DFT results

We ran rVV10 on a sheet of C in Fmmm (2 layers) and found that its cleavage energy Ecl is 0.44 J/m².
When rock-salt TiN in Fm-3m is calculated with PBE, the formation enthalpy is -1.81 eV atom⁻¹. In the lab, TiN (Fm-3m) shows a formation enthalpy of -336.6 kJ/mol (face-centred cubic, 298 K).
We ran PBEsol on the (11-20) surface of CoNiCu intermetallic in P3m1, #156 (4.9 Å film) and found that its total magnetic moment per atom is 0.82 Bohr magnetons per atom.
We ran LDA on lithium iron silicide (LiFe6Si4) in R-3m, #166 and found that its theoretical energy gap is 0.00 eV.
When zincblende tin monocarbide in F-43m, #216 is calculated with HSE06+D3(BJ), the theoretical lowest direct band-gap energy E_dir is 1.682 eV.
We ran PBEsol on the (10-10) surface of titanium(II) selenide in P63/mmc, #194 (8.7 Å film) and found that its mean nearest-neighbor separation is 2.484 Å, its film thickness measured between the outermost atomic centers is 7.792 Å and its shortest interatomic distance d_min is 2.417 Å.
When the (010) surface of MnP-type palladium monogermanide in Pnma, #62 (7.2 Å film) is calculated with PBEsol, the DOS near EF (about ±0.4 eV) is 0.437 states/eV per atom.
We ran PBE+D3(BJ) on hafnium tin selenide (HfSnSe4) in P2/m, #10 and found that its formation enthalpy is -0.80 eV atom⁻¹.
When the (010) surface of K2PtS2 in Immm (13.7 Å film) is calculated with LDA, the mean nearest-neighbor separation is 2.614 Å, the film thickness measured between the outermost atomic centers is 12.91 Å and the shortest interatomic distance d_min is 2.341 Å.
We ran PBE+D3(BJ) on mercury zinc sulfide (Hg3Zn5S8) in Pm, #6 and found that its average volume per atom is 21.4 Å3/atom.
When tin lead sulfide (SnPbS2) in P4/mmm, #123 is calculated with HSEsol, the theoretical energy gap is 0.26 eV. When SnPbS2 (Pnma) is measured, the optical gap is 1.05 eV.
When magnesium cadmium tungsten oxide (MgCdW2O8) in P2, #3 is calculated with HSE06@PBE, the theoretical energy gap is 4.93 eV.
When the (11-20) surface of Ag2GaSn intermetallic in P-6m2, #187 (9.7 Å film) is calculated with PBEsol (remark: doubtful), the DOS near EF (about ±0.2 eV) is 0.357 states/eV per atom.
When WMo2VS3O5 in Cm, #8 is calculated with rVV10 (remark: doubtful: it includes the strain energy of another functional's geometry), the mixing energy relative to WMo2VS8 and WMo2VO8 in the Cm structure is 35.58 meV per atom.
When the (11-20) surface of TaSiC2 in P3m1 (4.8 Å film) is calculated with PBEsol, the DOS near EF (about ±0.2 eV) is 0.288 states/eV per atom.
We ran PET-OMat-S (machine-learned potential) on Fe2Co3PtNi2 intermetallic in R3m, #160 (remark: doubtful: the cell and its end members may not have kept one structure) and found that its mixing energy relative to FeCo2Ni and FePt2Ni in the R3m structure is 37.03 meV per atom.
We ran PBEsol on a (10-10) film of GaAl5N6 (about 9 Å thick ({11-20} on the underlying hexagonal axes), with Sc for the outermost Al) and found that its mean nearest-neighbor separation is 1.921 Å, its thickness excluding van der Waals radii is 8.219 Å and its shortest interatomic distance between a substituted site and the remainder of the film is 2.020 Å.
We ran SevenNet-l3i5 (machine-learned potential) on tungsten manganese cobalt phosphide (WMnCo2P2) in Pmn21, #31 and found that its Voigt–Reuss–Hill shear modulus is 65.71 GPa and its E_Hill is 179.8 GPa.
When the (11-20) surface of HfZrCN in R3m, #160 (4.9 Å film) is calculated with PBEsol, the surface formation energy is 3.52 J/m².
We ran PBE on the (100) surface of Zr3Si2 in P4/mbm (7.1 Å film) and found that its vacuum work function is 3.56 eV.
When a neutral C interstitial in MoSiC2 in P63mc (32-atom cell, from the pure elements) is calculated with PBE (remark: doubtful: it includes the strain energy of another functional's geometry), the formation energy is 2.45 eV.
We ran BLYP on the (010) surface of SnGeSTe in Cm, #8 (6.3 Å film) and found that its IP is 4.44 eV.
When the (110) surface of HfW intermetallic in Pm-3m, #221 (9.3 Å film) is calculated with PBEsol, the vacuum work function is 4.51 eV.
We ran PBE on the (100) surface of SiHfO4 in P4/nbm (10.1 Å film) and found that its EA is 3.33 eV.
When Pb2CGe in R3m, #160 is calculated with r2SCAN+SOC, the theoretical energy gap is 0.00 eV.
We ran PBE on gallium aluminum phosphide (Ga4AlP5) in Imm2, #44 (remark: doubtful) and found that its average electron effective mass is 0.34 m_e.
We ran PBE on hafnium zirconium titanium nitride (HfZr2TiN2) in Amm2, #38 and found that its DOS near EF (about ±0.4 eV) is 0.514 states/eV per atom.
When a 2D sheet of Sn2S2TeSe is calculated with PBEsol, the theoretical energy gap is 0.00 eV.
We ran PBEsol on the (110) surface of Ge2N2O in Cmc21, #36 (4.9 Å film) and found that its EA is 4.63 eV.
When omega-zirconium in P6/mmm, #191 is calculated with PBE (remark: doubtful), the average electron speed at the Fermi level is 2.997 10⁵ m/s.
When the (100) surface of HInO2 in Pmn21 (6.6 Å film) is calculated with PBEsol, the film thickness measured between the outermost atomic centers is 5.305 Å and the shortest interatomic distance d_min is 1.072 Å.
When the (010) surface of gallium aluminum antimonide (GaAl2Sb3) in Imm2, #44 (19.6 Å film) is calculated with LDA, the theoretical energy gap is 0.62 eV.